Simulation summary

Zn$_{2}$P$_{2}$S$_{7}$ (space group C2) was studied in r²SCAN, where its electron density-of-states effective mass equals 1.1 mₑ, its conduction-band effective DOS at room temperature equals 2.7e+19 cm⁻³, its spacing of the two lowest CBs equals 0.31 eV, its hole effective mass m$_{h}$* equals 2.0 mₑ, its density-of-states mass m$_{d}$* for holes equals 4.4 mₑ and its valence band effective density of states N$_{v}$ at room temperature equals 2.3e+20 cm⁻³.